A surface O atom (bonded to Ga, and to Ta of the adsorbate; 0.6 Å above the adsorbate-free surface's top heavy atom) beside the adsorbed product of the step O-H* + O-Ta(NtBu)(NEt2)2* → (O)2Ta(NtBu)(NEt2)* + HNEt2 (earlier: Ta(NtBu)(NEt2)3 binds at O-H and loses NEt2 as HNEt2) on amorphous InGaZnO4 with 6.9 OH per nm² (coverage 0.86 per nm²) was studied in r²SCAN on r²SCAN+rVV10 geometries (remark: one small patch, and a learned potential made the glass; the surface is metastable, as it has a lower form; the product may have lower forms), where its Bader effective charge of oxygen in the ground state equals -1.20 e and its final-state partial charge on O from Bader analysis, including the charge of the core hole equals -0.73 e.
Within rev-vdW-DF2, atomic N adsorbed on Ru(0001) precovered with 0.6 cymene per nm² (1.59 nm² cell, cymene: p-cymene) (remark: this method missed its lab check on clean surfaces) is found to have an energy of formation from NH3(g) and H2(g) of -0.42 eV.
Within r²SCAN+rVV10, an isolated W adatom on Cu(111) with 25% Au in the top layer (remark: the added element's arrangement is assumed) is found to have a shortest distance to an Cu atom at the transition state of the lowest-barrier hop of 2.34 Å, a saddle-point height over the outermost atom of the clean surface, lowest-energy hopping path of 1.71 Å, a q_Bader at the saddle point of the easiest hop of 0.47 e and an adatom spin moment magnitude (Hirshfeld) at the lowest-barrier hopping saddle point of 3.64 μ_B.
Within r²SCAN, TiAl in P4/mmm, No. 123 (L1_0 structure, uniaxial compression along [110], other stresses relaxed) (remark: past the first instability in r2SCAN) is found to have an ε_trans along [001] at ε_axial = −14% of 6.6 %, an ε_trans along [001] at ε_axial = −16% of 7.6 %, an ε_trans along [001] at ε_axial = −18% of 7.8 %, an ε_trans along [001] at ε_axial = −20% of 8.9 %, an ε_trans along [001] at ε_axial = −22% of 9.9 % and an ε_trans along [001] at ε_axial = −24% of 10.2 %.
The reaction Si-O + HBr → Si-Br + H-O of one molecule with one Si-O bond in hydrogen-free silicon oxycarbide glass with 9 atomic percent carbon (simulated as Si42C10O64) (empty glass, r(Si–O) = 1.67 Å, one bond chosen for a low product energy, attacked SiO_4, leaving OSi_2, angle to the bond 133°) was studied in r²SCAN+rVV10 (remark: the glass is a bond-switching model), where its net Bader charge of the silicon atom under attack equals 3.26 e and its QTAIM charge of the leaving O atom equals -1.61 e.
gas-phase protolytic ligand exchange between Al(CH3)3 and (CH3)2NNH2 forming Al(CH3N(CH3)NH)(CH3)2 and CH4 was studied in r²SCAN-D4//ωB97X-D3(BJ) (remark: the same calculation in ωB97M-V missed its lab check on activation energies), where its H(TS) − H(separated reactants) at 298 K on the singlet (S = 0) surface equals -10.0 kJ mol⁻¹.
Within PBEsol ΔSCF on r²SCAN geometries, an N atom (bonded to 4 Ta at 2.03 to 2.38 Å and 1 La at 2.51 Å; bonded to the added La; in the electrode's outer plane) at La on Ta's site (0.8 Å outside the electrode's outer plane) in a stack of amorphous Al2O3 between TaN(001) electrodes with 4.8 more O per nm² (remark: atoms' shifts narrowly missed their lab check; one small model of the interface; the stack has a lower, rebuilt form; includes a wider rearrangement of the stack; atoms move off their sites) is found to have a N 1s core-level shift (CLS) referenced to the same atom in the defect-free cell of -0.86 eV, a N 1s chemical shift due to initial-state effects, relative to the same atom in the defect-free system of -0.84 eV and a N 1s ΔBE, final-state part (with defect minus without, same atom) of -0.02 eV.
Within r²SCAN+rVV10, the band of the antisymmetric C-H stretch of CH3 bonded to Si (6 modes per cell) at the reacting site after the step SiMe3(NMe2) → SiMe3* + NMe2* on Mo(110) with 0.5 ML O in threefold hollows, (2×1) (cell covering 1.1 square nanometres) (remark: such values missed their lab check in r2SCAN+rVV10; the product may have lower forms) is found to have an intensity-weighted average harmonic wavenumber of 3084 cm^-1, a Morse-corrected vibrational frequency of 2956 cm^-1 and a harmonic wavenumber ν̃ of the deuterated analogue (D instead of H) of 2280 cm^-1.
Within ωB97M-V with measured sublimation enthalpies, the reaction Ni(Me-amd)2(g) + H2(g) → Ni(s) + 4 HCN(g) + 4 CH4(g) (Me-amd: N,N'-dimethylacetamidinate) (remark: this method missed its lab check) is found to have an enthalpy of reaction at 298 K of 0.95 eV.
Pd impurity in HfC in Fm-3m, No. 225 (chemical potentials bounded by the elemental phases or spontaneous vacancy formation, competing compounds not considered) was studied in r²SCAN (remark: not checked against measurements), where its equilibrium interstitial diffusion activation energy Q in the Hf-rich limit, measured from its lowest-energy site equals 6.44 eV and its equilibrium interstitial diffusion activation energy Q in the C-rich limit, measured from its lowest-energy site equals 5.75 eV.
Within r²SCAN, a Zn atom (bonded to 4 O; 2.86 Å from the defect) at interstitial H (charge -1; as H on metal; nearest metals Zn at 1.8 Å, Zn at 1.8 Å, Zn at 2.6 Å, Zn at 2.8 Å and Zn at 2.8 Å) in amorphous Ga-Zn oxide (Ga:Zn = 1:5) (remark: not checked against measurements; a learned potential made the glass; usually not the lowest form at this charge; without the cell's charged background, about 0.2 eV higher per unit of positive charge; with the core hole its sign may differ) is found to have an initial-state Zn 1s binding energy relative to the average for zinc in the defect-free film of -0.34 eV and a defect-induced initial-state shift in the Zn 1s binding energy of the same atom of -0.06 eV.
Within r²SCAN, interstitial Pd in a-SiCN:H with 39 at.% H (EF = E_CBM − Eg/2) (remark: not checked against measurements; the glass is a bond-switching model) is found to have a most stable charge state of 0.00 e.
The O atom (of those within 4 Å) whose 1s level changes most at an O vacancy holding one H (charge -1; with two electrons trapped on metals) in amorphous 4:1:1 indium-gallium-zinc oxide was studied in LAK ΔSCF on r²SCAN geometries (remark: not checked against measurements; a learned potential made the glass; without the cell's charged background, about 0.2 eV higher per unit of positive charge; most sites may ionize in a larger cell; some sites aren't minima in HSE06; some sites include a lasting rearrangement of the glass; most sites are probably less stable than at charge +1), where its O 1s XPS binding-energy shift from the element's mean in the defect-free film (23-site average) equals -0.36 eV, its O 1s core-level binding energy shift relative to the O average in the defect-free film (minimum over 23 sites) equals -0.99 eV, its O 1s core-level binding energy shift relative to the O average in the defect-free film (maximum over 23 sites) equals 1.03 eV, its site-averaged oxygen 1s core-electron binding energy shift (ΔCEBE) for the 3 sites bonded to 2 indium and 1 zinc atoms, relative to the oxygen mean in the defect-free film equals -0.83 eV, its O 1s XPS binding-energy shift from the element's average in the defect-free film (mean over the 6 sites 3-fold coordinated by In) equals -0.75 eV and its site-averaged oxygen 1s core-electron binding energy shift (ΔCEBE) for the 5 sites bonded to 3 indium and 1 gallium atoms, relative to the oxygen mean in the defect-free film equals -0.06 eV.
The band of the Si-O stretch of O bonded to Hf and Si (mixed with the Hf-O stretch of O bonded to Hf and Si; one mode per cell) at the reacting site before the step O-H* + O-HfCl3* → (O)2HfCl2* + HCl (earlier: HfCl4 binds at O-H and loses Cl as HCl) on Si(100)-(2×1), with one OH and one H on each dimer, and every OH on the same side of the row (1.2 nm² cell) was studied in GGA-PBEsol, where its average length of the bonds undergoing the stretching vibration equals 1.664 Å.
Within r²SCAN, the Σ5 (210)[001] symmetric tilt coincidence-site-lattice boundary in CsCl-type RuAl with P occupying the Al site (area per solute atom of 1.19 nm²) (remark: not checked against measurements) is found to have an impurity segregation energy at the most favourable site with respect to a substitutional lattice site in bulk RuAl (negative = exothermic) of -0.84 eV.
F-43m GaSb containing 2.7×10²⁰ cm⁻³ of Se_Sb defects (1.56% of Sb sites) (periodically repeated neutral impurity, at the pure host's r2SCAN+rVV10 lattice constants, SOC not included) was studied in LAK on r²SCAN geometries (remark: not checked against measurements; the sampled k-points may miss some valleys), where its penetration of the Fermi level into the conduction band of the impurity-free host with as many electrons in a uniform positive background equals 0.348 eV.
gaseous IrCl(PF3) (name: chloro(trifluorophosphine)iridium) was studied in G0W0@ωB97X-D3(BJ)//ωB97X-D3(BJ) (remark: not checked against measurements), where its BE of occupied level 13 (levels counted from the highest, degeneracies grouped) equals 18.1 eV, its BE of occupied level 14 (levels counted from the highest, degeneracies grouped) equals 19.4 eV, its BE of occupied level 15 (levels counted from the highest, degeneracies grouped) equals 20.1 eV, its BE of occupied level 16 (levels counted from the highest, degeneracies grouped) equals 23.2 eV, its BE of occupied level 17 (levels counted from the highest, degeneracies grouped) equals 23.8 eV and its BE of occupied level 18 (levels counted from the highest, degeneracies grouped) equals 39.0 eV.
Within r²SCAN + T-matrix and Boltzmann transport, Ni_Ga in beta-Ga2O3 in C2/m, No. 12 (octahedrally coordinated Ga site, q = +1, defect density 1e20 cm⁻³, without phonon-carrier scattering, orientation-averaged) (remark: this method missed its lab check on dopants that give free carriers; the defect's scattering is probably a little low; the change in the bonds probably reaches beyond the atoms calculated; probably a little high, from the phonon mesh) is found to have a reduction in lattice thermal conductivity at 300 K of 6.4 % and a thermal resistivity increment ΔW (300 K) of 3.6 m K/kW.
Within r²SCAN+rVV10, a freestanding ZrO2 membrane with (111) faces and 6 cation layers, derived from the polar oIII polymorph (Pca2_1) (Ps ∥ c, OH⁻-covered positive face and H⁺-covered negative face (1 each), 1 Sr on Zr and 1 V_O per 46 Å² cell, dopants in the surface cation layer under the H⁺) (remark: not checked against measurements; includes a lasting rearrangement of the host) is found to have a dopant formation energy with rock-salt SrO as source and monoclinic ZrO2 as sink of -1.302 eV per Sr.
The reaction AlMe2(OiPr) → AlMe(OiPr)* + Me* (dissociative adsorption) on bare Rh(111) facet (cell cross-section 0.99 nm² parallel to the surface) was studied in rev-vdW-DF2//r²SCAN+rVV10 (remark: not checked against measurements; its electronic state is in doubt; r2SCAN+rVV10's magnetism here may be an artefact), where its energy of the product relative to the separated reactants equals -2.33 eV and its reaction energy ΔE, separated reactants → product, at the most favorable site found equals -2.44 eV.
The V_C–P_Si pair in 4H-SiC (kk configuration on the C and Si sublattices, M = 0 μ_B (q = +1) and 1 μ_B (q = 0), metastable structure at q = +1) was studied in DD-r²SCAN (remark: such values missed their lab check), where its luminescence band width at 0 K for capture of a hole by the defect with charge 0 equals 0.37 eV.
Within r²SCAN+rVV10//rev-vdW-DF2, the reaction AlHCl* → AlH* + Cl* on Al-terminated NiAl(100) (remark: this method puts whole depositions too far uphill) is found to have an energy of reaction with all species adsorbed separately of -0.30 eV.
The band of the Si-O stretch of OH bonded to Si (mixed with the motion of the slab's own bonds; the higher in wavenumber of 2 such; one mode per cell) at the reacting site before the step O-MoCl4* + H2O → O-MoCl3(OH)* + HCl (earlier: MoCl5 binds at O-H and loses Cl as HCl) on α-cristobalite SiO2(101) with 4.9 single silanols per nm² (1.6 nm² cell) was studied in r²SCAN+rVV10 (remark: such values missed their lab check in r2SCAN+rVV10), where its vibrational frequency in the harmonic approximation equals 966 cm^-1.
Within HSE, the Mg_Al–Ca_Al pair in α-Al2O3 in R-3c, No. 167 (charge -1, spin 1/2, about C1 symmetry, nucleus: O with 3 Al at 1.85 to 1.97 Å and 1 Mg at 2.21 Å, 2.16 Å from the atom with the most spin) is found to have a PAW-sphere p spin population of the atom of 0.370 electrons.